Simulation summary

## tetragonal strontium titanium trioxide, titanium-site manganese, charge state 0, total spin 3/2, approximate point group C1
r2SCAN on HSE06 geometries results
remark: some of the distortion may be the host's own; its structure isn't quite that of the measured centre
sum of Mn atomic spin populations: 2.74 electrons
sum of O atomic spin populations: 0.23 electrons
sum of Sr atomic spin populations: 0.01 electrons
sum of Ti atomic spin populations: 0.02 electrons